{"compound": "LaSrTlZn", "space_group": "P-1, triclinic", "method": "r2SCAN meta-GGA", "ΔHf [eV atom⁻¹]": -0.4}
{"compound": "AgCaNbO₆Ti", "space_group": "R3, rhombohedral", "method": "r2SCAN meta-GGA", "ΔHf [eV atom⁻¹]": -2.7}
{"compound": "Al₃BBe₂S₈", "space_group": "P-4, tetragonal", "method": "r2SCAN meta-GGA", "ΔHf [eV atom⁻¹]": -1.1}
{"compound": "barium aluminosilicate (BaAl₂Si₂O₈)", "space_group": "P2₁/c, monoclinic", "method": "r2SCAN meta-GGA", "ΔHf [eV atom⁻¹]": -3.3, "measured": "BaAl2Si2O8 (phase not stated): formation enthalpy -4222.1 kJ/mol, or -3.3661 eV/atom (298 K)"}
{"compound": "GeMg₁₃O₁₂", "space_group": "R-3m, rhombohedral", "method": "DFT (PBEsol)", "ΔHf [eV atom⁻¹]": -2.5}
{"compound": "CuO", "space_group": "Pbam", "method": "r2SCAN+U", "ΔHf [eV atom⁻¹]": -0.8, "measured": "CuO (tenorite, C2/c): formation enthalpy -157.3 kJ/mol (298 K)"}
{"compound": "AlF₅Sn", "space_group": "P2₁/c, monoclinic", "method": "r2SCAN meta-GGA", "ΔHf [eV atom⁻¹]": -3.2}
{"compound": "GeS2", "space_group": "Pmc21", "method": "r2SCAN+rVV10", "ΔHf [eV atom⁻¹]": -0.4, "measured": "GeS2 (phase not stated): formation enthalpy -125.4 kJ/mol (298 K)"}
{"compound": "CsInTe2", "space_group": "I4/mcm", "method": "r2SCAN+rVV10", "ΔHf [eV atom⁻¹]": -0.9}
{"compound": "GeHf₄Se₉", "space_group": "R-3m, rhombohedral", "method": "r2SCAN+rVV10", "ΔHf [eV atom⁻¹]": -1.3}
{"compound": "Fe8GeTe7", "space_group": "P4mm", "method": "r2SCAN meta-GGA", "ΔHf [eV atom⁻¹]": 0.0}
{"compound": "Mg2InH", "space_group": "P4/nmm", "method": "r2SCAN meta-GGA", "ΔHf [eV atom⁻¹]": -0.1}